* Ca$_2$Pt$_3$Si [R-3m, No. 166]: DFT (r2SCAN) density of states within about 0.2 eV of the Fermi energy 0.435 states/eV per atom
* PtNi$_2$Pb [I-4m2, No. 119]: DFT (PBEsol) θ$_D$^el 225.8 K